Simulation summary

GaSb (I-4m2), (100) face, thickness t = 13.6 Å | DFT-LDA | calculated band gap: 0.0 eV; vs measured: bulk GaSb (zincblende, F-43m): band gap 0.67 eV (300 K)
Ru2RhCo3Al6 (Pm), neutral Co vacancy (site 2 of 3), 36-atom cell | r2SCAN+rVV10 | density of states within about 0.4 eV of the Fermi level: 0.351 states/eV per atom
LuAu4 (I4/m), (100) face, thickness t = 9.9 Å | DFT (r2SCAN) | work function: 4.7 eV
LaZnAl2Si (I4mm), neutral missing La atom (VLa), 25-atom simulation cell, with respect to the elemental phases | hybrid DFT (HSE06) (remark: doubtful: it includes the strain energy of another functional's geometry) | formation energy: 3.3 eV
L12 Fe3Al | DFT (r2SCAN) | elastic constant C44: 139.1 GPa | largest spin moment on one atom: 2.570 μB | Poisson's ratio (Hill average): 0.376; vs measured: Fe3Al (D03, Fm-3m): ordered moment 1.46 μB (for Fe, Fe1 site)
InBP2 (R3m), Ga substituting for In (site 2 of 2), 1 in 8 | r2SCAN+SOC | density of states within about 0.4 eV of the Fermi level: 0.053 states/eV per atom
RbK3Au2Sb2 (Pm), neutral missing Au atom (VAu), supercell size: 32 atoms | DFT (PBEsol) | mean outward shift of the defect site's first shell of neighbours: -0.027 Å | largest shift of a host atom: 0.079 Å
Na2MoO4 (Fddd), Nb substituting for Mo, 1 in 4 | TASK | net spin moment of the cell: 0.997 μB | largest spin moment on one atom: 0.227 μB
Ru5RhPt2 (P3m1), (11-20) surface, 6.8 Å film | DFT-LDA | density of states within about 0.2 eV of the Fermi level: 1.401 states/eV per atom
MoSiC2 (P-4m2) | MACE-MPA-0 (machine-learned potential) | elastic constant C44: 58.02 GPa | Poisson's ratio (Hill average): 0.305
VO2 (P-1), (010) surface, 15.0 Å film | DFT (r2SCAN) | mean distance to the nearest neighbour: 1.743 Å | distance between the film's outermost nuclei: 14.07 Å | shortest distance between two atoms: 1.660 Å
GaSi2P (I-42d) | DFT (PBEsol) | volume: 20 Å³ per atom
Rh7Ni2 (P-31m) | vdW-DF-C09 (remark: doubtful: it includes the strain energy of another functional's geometry) | formation energy: 0.1 eV per atom
D03 Fe3Ge, substitutional Mo impurity at the Fe site (MoFe) (next to 4 Fe and 4 Ge), substituted fraction x = 1/24 | DFT (PBEsol) | substitution energy: 0.7 eV
Sc4PSe2S (P2/m), neutral Se-on-S antisite (SeS), supercell size: 32 atoms | hybrid DFT (HSE06) | density of states within about 0.4 eV of the Fermi level: 0.362 states/eV per atom
NiWO4 (P2/c), substitutional Cl impurity at the O site (ClO) (next to 1 Ni and 2 W), substituted fraction x = 1/16 | optPBE-vdW (remark: not the ground state; doubtful: it includes the strain energy of another functional's geometry) | substitution energy: 2.6 eV